Calculated properties

* hydroxylated α-Al2O3(0001), with 15.3 bridging OH per nm², band of the antisymmetric Mo-F stretch of F bonded to Mo (the lower in wavenumber of 2 such; 2 modes per cell) at the reacting site after the step O-MoF5* + H2O → O-MoF4(OH)* + HF (earlier: MoF6 binds at O-H and loses F as HF), 1.4 nm² cell: r²SCAN+rVV10 (remark: the product may have lower forms; less sure, as it couples to atoms that were held) share of the named motion in the band 75 %
* the reaction AlBr* + H* → Al* + HBr* on Mo(110): rev-vdW-DF2 (remark: this method puts whole depositions too far uphill) reaction energy (each species adsorbed separately) 2.01 eV
* W (110), bare, Mo(CO)6 adsorbed on a full inhibitor layer of 3-hexyne (bound by hexyne → C6H9* + ½ H2; 3.4 per nm²), less one molecule per cell,, 1.48 nm² cell: optB88-vdW//r²SCAN+rVV10 (remark: not checked against measurements; the adsorbed molecule has taken so much charge that it has all but reacted) molecular adsorption energy (negative if bound) -3.16 eV
* single gas-phase pair of neutral K and Te atoms, lowest electronic state found, positive if the Te end is positive: scalar-relativistic r²SCAN dipole moment (2 Å apart) -6.20 D, dipole moment (2.2 Å apart) -7.16 D, dipole moment (2.4 Å apart) -7.90 D, dipole moment (2.6 Å apart) -8.69 D
* gas-phase reaction Sn(dmamp)2 + NH3 → Sn(NH2)(dmamp) + Hdmamp, dmamp: 1-dimethylamino-2-methyl-2-propoxo: PBE0-D3(BJ) (remark: not checked against measurements) reaction enthalpy at 298 K 75.7 kJ/mol, reaction entropy at 298 K and 1 bar 60 J/(mol K)
* rutile SnO2 (space group P42/mnm), As on O's site: hybrid DFT (HSE06) (remark: an unsure finite-size correction; the host's gap may be too narrow; not checked against measurements) transition level below conduction band (+5/+3) 0.93 eV
* cyclic CH(CH3)CH2CH2CH2CH2 adsorbed on the Ir(111) surface: RPBE//rev-vdW-DF2 (remark: the same calculation in rev-vdW-DF2 missed its lab check) adsorption energy (negative if bound) 0.41 eV, formation energy (against CH4(g) and H2(g)) 5.26 eV
* monoclinic HfO2 (space group P21/c, No. 14), C–vacancy complex (C_{O}–V_{O}), charge 0, on the O site with 3 Hf at 2.04 to 2.14 Å and the O site with 4 Hf at 2.14 to 2.25 Å, atom: C with 4 Hf at 2.08 to 2.24 Å and 1 O at 2.69 Å, part of the defect: HSE06 ΔSCF on r²SCAN geometries (remark: such values missed their lab check) core-level C 1s binding-energy shift (relative to interstitial C at charge +4) -11.54 eV
* Ni3Si (space group Pm-3m, No. 221), Ni-site vacancy (V_{Ni}): PBEsol + defect scattering theory (remark: not checked against measurements) residual resistivity in the dilute limit 22.0 μΩ cm per at.%
* the aqueous half-reaction [SbCl(OH)5]⁻ + 2 H⁺ + 2 e⁻ ⇌ [SbCl(OH)3]⁻ + 2 H2O: r²SCAN-D4/SMD//B3LYP-D4 with 12 explicit outer waters (remark: the method's mean absolute error on like measurements is 0.30 V) standard reduction potential vs SHE 0.50 V
* Al3Sc (space group Pm-3m, No. 221), substitutional Ti on the Sc site at a superlattice intrinsic stacking fault on the (111) plane, with a shift of 1/3[-1-12]: DFT (r2SCAN) (remark: not checked against measurements; the reference site may not be converged) segregation energy (on the site nearest the fault plane, negative if bound) 0.056 eV, segregation energy (on the lowest site near the fault, negative if bound) -0.006 eV, change in the fault energy per 1% of sites (estimated for a dilute random solution) 2.1 mJ/m²
* gas-phase reaction CrCp(CO)2(NO) → Cr(CO)2(NO) + Cp: a collision-limit estimate on ωB97M-V//PBE0-D3(BJ) (remark: not checked against measurements; the functionals disagree widely; spin-contaminated) log10 of an upper bound on the high-pressure rate constant in s⁻¹ (200 °C) -22.0, log10 of an upper bound on the high-pressure rate constant in s⁻¹ (300 °C) -14.2, log10 of an upper bound on the high-pressure rate constant in s⁻¹ (400 °C) -8.8
* Cu (space group Fm-3m), free-standing 1.07 nm thick (100) film, 6 atomic layers, with 7.8 O atoms/nm² adsorbed in an ordered layer on the top face, 300 K, current along [011], by projection on atomic spheres: DFT (r2SCAN) share of the ballistic conductance (on the adsorbed O) 4.4 %, share of the ballistic conductance (layer 1 from the top) 13.4 %, share of the ballistic conductance (layer 2 from the top) 14.9 %, share of the ballistic conductance (layer 3 from the top) 17.6 %, share of the ballistic conductance (layer 4 from the top) 17.3 %, share of the ballistic conductance (layer 5 from the top) 16.8 %
* β-Si3N4(0001) termination carrying 6.0 NH2 + 6.0 NH per nm², surface N atom (bonded to 2 H and 2 Si; donating 2 H bonds to N; 1.4 Å below the adsorbate-free surface's top heavy atom) beside the adsorbed product of the step N-H* + MoF6 → N-MoF5* + HF, coverage 0.67 per nm²: HSE06 ΔSCF on r²SCAN+rVV10 geometries (remark: its lab check passed, but had no case like this; the product may have lower forms) core-level N 1s binding energy (from the vacuum level of the adsorbate-free surface, calibrated to one measured line) 403.05 eV, core-level N 1s binding-energy shift (relative to the substrate's own line) 2.61 eV
* amorphous Ta2O5 with 4.7 OH/nm², band of the bend of OH bonded to two Ta (the higher in wavenumber of 2 such; one mode per cell), 1.3 nm² cell: r²SCAN+rVV10 (remark: such values missed their lab check in r2SCAN+rVV10; one small patch, and a learned potential made the glass) harmonic wavenumber 963 cm-1, harmonic wavenumber with D in place of H 728 cm-1
* Ga dangling bond (backed by two As and one O) with Mg in place of the Ga near the interface of Al2O3 on Ga-terminated GaAs(001), 0.7 Å into the GaAs from interface 1, the upper cation-terminated (001) face of GaAs against Al2O3: hybrid DFT (HSE06) (remark: one site in one model; a metastable level; the defect moves or rebonds away from this site; this method missed its lab check) transition level above valence band of GaAs (+2/+1) 0.36 eV